{"formula": "amorphous multicomponent oxide with In, Ga and Zn cations in a mole ratio of 4:2:3", "case": "O atom (bonded to 2 In and 1 Ga at 1.84 to 2.13 Å), quenched structure 2, no defects", "xc": "LAK on r²SCAN geometries", "remark": "such values missed their lab check; a learned potential made the glass", "¹⁷O quadrupolar coupling constant C_Q [MHz]": 4.41}
{"formula": "indium zinc oxide (amorphous, 1 In per 3 Zn)", "case": "O atom (bonded to 2 In and 2 Zn at 2.00 to 2.34 Å), quenched structure 4, no defects", "xc": "DFT-r2SCAN", "remark": "such values missed their lab check; a learned potential made the glass", "¹⁷O quadrupolar coupling constant C_Q [MHz]": -1.56, "quadrupolar asymmetry parameter η_Q": 0.57}
{"formula": "amorphous InGaZnO4 of low density (5.53 g/cm³)", "case": "O atom (bonded to 1 In, 1 Ga and 1 Zn at 1.83 to 2.14 Å), defect-free, quenched sample 1", "xc": "DFT-r2SCAN", "remark": "such values missed their lab check; a learned potential made the glass", "¹⁷O quadrupolar coupling constant C_Q [MHz]": -3.86, "quadrupolar asymmetry parameter η_Q": 0.74}
{"formula": "amorphous In-Zn oxide (In:Zn = 2:1)", "case": "O atom (bonded to 2 In and 2 Zn at 1.93 to 2.39 Å), defect-free, quenched sample 1", "xc": "DFT-r2SCAN", "remark": "such values missed their lab check; a learned potential made the glass", "¹⁷O quadrupolar coupling constant C_Q [MHz]": 1.17, "quadrupolar asymmetry parameter η_Q": 0.42}
{"formula": "amorphous multicomponent oxide with In, Ga and Zn cations in a mole ratio of 10:1:1", "case": "O atom (bonded to 3 In and 1 Zn at 2.08 to 2.34 Å), quenched structure 3, no defects", "xc": "r²SCAN with semicore states", "remark": "such values missed their lab check; a learned potential made the glass", "¹⁷O quadrupolar coupling constant C_Q [MHz]": 2.84}
{"formula": "amorphous multicomponent oxide with In, Ga and Zn cations in a mole ratio of 4:1:1", "case": "O atom (bonded to 3 In and 1 Ga; 2.52 Å from the defect) at an O vacancy holding one H (charge -1; as H on metal; the missing O was bonded to 2 In and 2 Ga; nearest metals Ga at 1.8 Å, Ga at 2.2 Å, In at 2.3 Å, In at 2.3 Å and Ga at 3.4 Å)", "xc": "LAK on r²SCAN geometries", "remark": "such values missed their lab check; a learned potential made the glass; the structure isn't a minimum in HSE06; it may ionize in a larger cell; metals trap two of the electrons, and in HSE06 such forms are almost never as stable as charge +1", "¹⁷O quadrupolar coupling constant C_Q [MHz]": 2.39}
{"formula": "amorphous multicomponent oxide with In, Ga and Zn cations in a mole ratio of 3:1:2", "case": "O atom (bonded to 2 In and 1 Zn; to 2 In and 2 Zn without the defect; 3.11 Å from the defect) at an O vacancy (charge 0; the missing O was bonded to 2 In and 1 Ga; nearest metals In at 1.5 Å, In at 1.6 Å, Ga at 2.9 Å, Ga at 3.1 Å and In at 3.4 Å)", "xc": "LAK on r²SCAN geometries", "remark": "such values missed their lab check; a learned potential made the glass; it may ionize in a larger cell; includes a lasting rearrangement of the glass", "¹⁷O quadrupolar coupling constant C_Q [MHz]": 4.39}
{"formula": "amorphous multicomponent oxide with In, Ga and Zn cations in a mole ratio of 5:1:6", "case": "O atom (bonded to 1 In and 3 Zn; 3.04 Å from the defect) at an O vacancy holding two H (charge +2; as one H on metal and a hydroxyl; the missing O was bonded to 1 In, 1 Ga and 1 Zn; nearest metals Zn at 1.7 Å, Ga at 2.0 Å, In at 2.8 Å, Zn at 3.3 Å and Zn at 3.3 Å)", "xc": "DFT-r2SCAN", "remark": "such values missed their lab check; a learned potential made the glass", "¹⁷O quadrupolar coupling constant C_Q [MHz]": 1.27, "quadrupolar asymmetry parameter η_Q": 0.47}
{"formula": "amorphous multicomponent oxide with In, Ga and Zn cations in a mole ratio of 3:1:1", "case": "O atom (bonded to 1 In, 1 Ga and 2 Zn at 1.90 to 2.16 Å), quenched structure 1, no defects", "xc": "DFT-r2SCAN", "remark": "such values missed their lab check; a learned potential made the glass", "¹⁷O quadrupolar coupling constant C_Q [MHz]": 1.49, "quadrupolar asymmetry parameter η_Q": 0.79}
{"formula": "amorphous multicomponent oxide with In, Ga and Zn cations in a mole ratio of 1:3:2", "case": "O atom (bonded to 2 Ga and 1 Zn; 3.01 Å from the defect) at an O vacancy (charge 0; the missing O was bonded to 1 Ga and 3 Zn; nearest metals Zn at 1.4 Å, Ga at 1.6 Å, Zn at 2.0 Å, Zn at 2.0 Å and Ga at 3.1 Å)", "xc": "DFT-r2SCAN", "remark": "such values missed their lab check; a learned potential made the glass", "¹⁷O quadrupolar coupling constant C_Q [MHz]": 5.44, "quadrupolar asymmetry parameter η_Q": 0.24}
{"formula": "amorphous multicomponent oxide with In, Ga and Zn cations in a mole ratio of 5:1:3", "case": "O atom (bonded to 4 In at 2.10 to 2.23 Å), quenched structure 1, no defects", "xc": "HSE06 on r²SCAN geometries", "remark": "such values missed their lab check; a learned potential made the glass", "¹⁷O quadrupolar coupling constant C_Q [MHz]": 2.56}
{"formula": "gallium zinc oxide (amorphous, 1 Ga per 1 Zn)", "case": "O atom (bonded to 3 Ga; 3.85 Å from the defect) at interstitial H (charge -1; as H on metal; nearest metals Ga at 1.6 Å, Ga at 2.2 Å, Ga at 3.0 Å, Zn at 3.1 Å and Zn at 3.3 Å)", "xc": "DFT-r2SCAN", "remark": "such values missed their lab check; a learned potential made the glass; usually not the lowest form at this charge", "¹⁷O quadrupolar coupling constant C_Q [MHz]": 5.91, "quadrupolar asymmetry parameter η_Q": 0.49}
{"formula": "amorphous multicomponent oxide with In, Ga and Zn cations in a mole ratio of 2:1:1", "case": "O atom (bonded to 2 In and 1 Ga; 3.12 Å from the defect) at interstitial H (charge -1; as a hydroxyl; nearest metals Zn at 2.5 Å, Ga at 2.8 Å, In at 2.8 Å, In at 3.0 Å and In at 3.0 Å)", "xc": "DFT-r2SCAN", "remark": "such values missed their lab check; a learned potential made the glass; it may ionize in a larger cell; metals trap two of the electrons, and in HSE06 such forms are almost never as stable as charge +1", "¹⁷O quadrupolar coupling constant C_Q [MHz]": 5.09, "quadrupolar asymmetry parameter η_Q": 0.56}
{"formula": "indium gallium oxide (amorphous, 2 In per 1 Ga)", "case": "O atom (bonded to 1 In and 2 Ga; 2.25 Å from the defect) at interstitial H (charge +1; as a hydroxyl; nearest metals Ga at 2.4 Å, In at 2.7 Å, Ga at 2.8 Å, Ga at 3.0 Å and In at 3.2 Å)", "xc": "HSE06 on r²SCAN geometries", "remark": "such values missed their lab check; a learned potential made the glass", "¹⁷O quadrupolar coupling constant C_Q [MHz]": 6.36}
{"formula": "amorphous In-Ga oxide (In:Ga = 1:1)", "case": "O atom (bonded to 1 In and 2 Ga; to 2 In and 2 Ga without the defect; 2.81 Å from the defect) at an O vacancy holding one H (charge +1; as H on metal; the missing O was bonded to 2 In and 1 Ga; nearest metals Ga at 1.7 Å, In at 2.1 Å, In at 2.8 Å, Ga at 3.1 Å and Ga at 3.2 Å)", "xc": "DFT-r2SCAN", "remark": "such values missed their lab check; a learned potential made the glass", "¹⁷O quadrupolar coupling constant C_Q [MHz]": 4.92, "quadrupolar asymmetry parameter η_Q": 0.11}
{"formula": "amorphous In-Ga-Zn oxide (In:Ga:Zn = 1:3:6)", "case": "O atom (bonded to 1 Ga and 3 Zn; 3.28 Å from the defect) at an O vacancy holding two H (charge +2; as one H on metal and a hydroxyl; the missing O was bonded to 1 In, 1 Ga and 2 Zn; nearest metals Ga at 1.9 Å, Zn at 2.0 Å, Zn at 2.2 Å, In at 3.1 Å and Ga at 3.5 Å)", "xc": "DFT-r2SCAN", "remark": "such values missed their lab check; a learned potential made the glass", "¹⁷O quadrupolar coupling constant C_Q [MHz]": 3.90, "quadrupolar asymmetry parameter η_Q": 0.87}